the copper cobalt iron oxide CuCo<sub>2</sub>FeO<sub>5</sub> (Cmcm, #63) was studied in r²SCAN+U, where its net magnetic moment equals 0.00 μB/atom.
Within r2SCAN, the vanadium manganese silicide V<sub>7</sub>Mn<sub>8</sub>Si (R-3m, #166) is found to have a bulk modulus of 101 GPa.
Ni2VTe2 (P4mm) was studied in r2SCAN, where its formation energy equals -0.20 eV/atom.
The (0001) surface of Al3RhO6 (R3) was studied in r²SCAN+rVV10, where its surface energy equals 2.01 J/m2.
Within r2SCAN, SrCrCoPdP3 (Pnma) is found to have a volume of 17.2 Å³/atom.
Within r2SCAN, La<sub>3</sub>Si<sub>3</sub>Sb (C2/m, #12) is found to have a formation energy of -0.93 eV/atom.
Within HSE06, VThO<sub>3</sub>N (C2/m, #12) is found to have a calculated least direct gap of 3.80 eV, a density of 6.59 g/cm³ and an energy above competing phases of 171 meV/atom.
Within r²SCAN+DMFT at 600 K, paramagnetic, Cu2As2O7 (Fdd2) (double counting: following, kelvin: 600) is found to have a paramagnet's gap by DMFT of 4.0 eV, a paramagnet's largest lasting local moment along one axis by DMFT of 0.89 μB and a largest instantaneous local moment along one axis by DMFT of 0.95 μB.